Calculated properties

Within r²SCAN+rVV10, one CH4 molecule on free-standing monolayer h-BN with a six-atom hole (one ring) whose 6 rim atoms each carry one H (at the transition state for passing through) is found to have a max. harmonic vib. freq. of the guest (frozen host) of 3212 cm⁻¹, a 2nd highest guest harmonic frequency in the rigid-sheet approximation of 3180 cm⁻¹, a harmonic vib. freq. of the guest (3rd highest, fixed host) of 3175 cm⁻¹, a 4th highest harmonic frequency from the guest-only partial Hessian of 3056 cm⁻¹, a 5th highest harmonic frequency from the guest-only partial Hessian of 1560 cm⁻¹ and a 6th highest harmonic frequency from the guest-only partial Hessian of 1551 cm⁻¹.